First-principles data

rev-vdW-DF2 run on CCHCHC adsorbed on Ir(111) with an O precoverage of 3.9 nm⁻², surface cell area 1.03 nm² (remark: this method missed its lab check on clean surfaces) finished: formation energy w.r.t. CH4(g) + H2(g) = 4.22 eV, ΔΔE_ads vs. clean surface (positive = weaker binding) = 0.46 eV
r2SCAN run on O vacancy in the vicinity of the a-Al2O3/a-ZrO2 interface, d = 4.1 Å into a-ZrO2 from interface 2, 3 Zr nearest neighbors, E_F − E_V(a-ZrO2) = 0, O2-molecule chemical potential (remark: one site in one model; not converged with the cell's size; a lower structure may be missing; not checked against measurements) finished: defect formation energy in charge state +2 = -1.33 eV
r2SCAN run on fluorine interstitial defect in amorphous In-Ga-Zn oxide of metal composition In:Ga:Zn = 2:1:3, fluoride site at q = -1, bond lengths F–Zn 1.95 and 1.96 Å, F–In 2.60 Å, E_F at the CBM, relative to ½F2 (remark: a learned potential made the glass; not checked against measurements; one site in one model) finished: formation energy in charge state -1 = -2.82 eV
r2SCAN+rVV10//rev-vdW-DF2 run on Ru(C2H4)Cl3 adsorbed on Al-terminated RuAl(100) (remark: the same calculation in rev-vdW-DF2 missed its lab check; the program warned about an electronic state) finished: formation energy relative to Ru(s), CH4(g), HCl(g) and H2(g) = -2.69 eV